Calculated properties

At the HSE06 with r²SCAN's spin-orbit shift level, ZrSeS on BiTeI shows a theoretical bandgap of BiTeI of 1.17 eV and a theoretical bandgap of ZrSeS of 1.38 eV.

At the HSE06 with r²SCAN's spin-orbit shift level, a Bi2Te2S/GaS heterobilayer shows a theoretical bandgap of GaS of 3.30 eV.